Calculations on (Ca, Hf)-codoped w-AlN with Ca on 8.33% and Hf on 8.33% of cation sites ((0001)-oriented film at -2% biaxial strain, single Al40Ca4Hf4N48 special quasirandom structure) with HSE06 on r2SCAN+rVV10 geometries (remark: this method missed its lab check) yield a calculated energy gap (counting any defect levels) of 3.65 eV. Calculations on monoclinic Hf0.5Zr0.5O2 (P21/c) (epitaxial constraint: polar phase (001), biaxial strain -2%, orientation of lowest energy for this phase, 1 SQS, Hf16Zr16O64) with HSE06 on r2SCAN+rVV10 geometries (remark: not checked against measurements) yield a calculated energy gap of 5.50 eV. With HSE06 on r2SCAN+rVV10 geometries, we obtain for polar orthorhombic (Pca21) Hf0.5Zr0.5O2 with Y on 6.25% of the cation sites and compensating vacancies on 1.56% of the O sites ((111) film at +2% biaxial strain, one quasi-random Hf15Zr15Y2O63 cell, uniform polarization reversal through the tetragonal structure) a calculated energy gap (at the transition state) of 5.15 eV. With HSE06 on r2SCAN+rVV10 geometries, we obtain for polar orthorhombic (Pca21) Hf0.5Zr0.5O2 with Y on 6.25% of the cation sites, compensating vacancies on 1.56% of the O sites and uncompensated vacancies on 3.12% of the O sites (stress-free, one quasi-random Hf15Zr15Y2O61 cell, lowest unconstrained path found for polarization reversal in 32 formula units) (remark: the saddle is unconfirmed) a calculated energy gap (at the transition state) of 2.09 eV. With r2SCAN meta-GGA, we obtain for wz-AlN with a cation-site La concentration of 16.7% ((0001)-oriented film at +1% biaxial strain, single Al40La8N48 special quasirandom structure) (remark: the same calculation in HSE06 missed its lab check) a calculated energy gap (counting any defect levels) of 2.83 eV. Calculations on wurtzite Al0.67Sc0.33N with 4.17% Be on the cation sublattice and 4.17% O on the anion sublattice (unstressed, disorder represented by a single Al30Sc16Be2N46O2 quasirandom cell) with DFT-LDA (remark: the same calculation in HSE06 missed its lab check) yield a calculated energy gap (counting any defect levels) of 3.08 eV. Calculations on Zr-doped polar orthorhombic (Pca2_1) HfO2 with Zr on 50% of cation sites, the dopants filling adjacent cation planes normal to the polar phase's c axis in turn (zero stress, Hf16Zr16O64 supercell, lowest-energy unconstrained polarization switching path found for 32 formula units) with HSE06 on r2SCAN+rVV10 geometries yield a calculated energy gap (at the transition state) of 5.70 eV. With HSE06 on r2SCAN+rVV10 geometries, we obtain for rock salt GaN with In on 33.3% of the cation sites (stress-free, one quasi-random Ga32In16N48 cell) (remark: this method missed its lab check) a calculated energy gap (counting any defect levels) of 2.10 eV. With HSE06 on r2SCAN+rVV10 geometries, we obtain for wz-AlN with a cation-site Y concentration of 50% (stress-free, single Al24Y24N48 special quasirandom structure, collective polarization reversal through the hexagonal-BN-like intermediate) a calculated energy gap (at the transition state) of 2.23 eV. Calculations on 3-layer MoSe2 with AbA BaB AbA stacking (registry given bottom first, anions in caps) with rev-vdW-DF2 with spin-orbit coupling (remark: not checked against measurements) yield a calculated energy gap of 0.99 eV. With HSE06 on r2SCAN+rVV10 geometries, we obtain for o-HfO2 (Pca2₁, polar) ((111) thin film, -2% epitaxial strain, lowest unconstrained path found for ferroelectric switching of 32 f.u.) a calculated energy gap (at the transition state) of 6.23 eV. With DFT-LDA, we obtain for tetragonal (P42/nmc) ZrO2 with Gd on 6.25% of the cation sites and compensating vacancies on 1.56% of the O sites (clamped to the polar phase's (111) plane at 0% biaxial strain, in its own lowest orientation, one quasi-random Zr30Gd2O63 cell) (remark: not checked against measurements; 4f levels left out) a calculated energy gap (counting any defect levels) of 3.93 eV.